First-principles data

crystal & case & method & remark & net Mo deposition per ALD cycle at 400 °C [atoms/nm²] \\
\hline
thermal ALD of Mo on Mo(110) from MoOF4, then CO & doses: 10 Pa for 2 s then 100 Pa for 10 s, with 5 s purges & a mean-field microkinetic model on RPBE//rev-vdW-DF2 (worse than guessing on published processes) & this model missed its lab check; saturation is unsure, as dense layers rebuild the surface; no growth of Mo, with solid C favoured; that may be false, as this functional puts deposition too far uphill & -0.017 \\